Computed values

With DFT (PBEsol), we obtain for NiSb (P63/mmc) (on the lattice of NiAs) a magnetic moment of 0.00 Bohr magnetons per atom.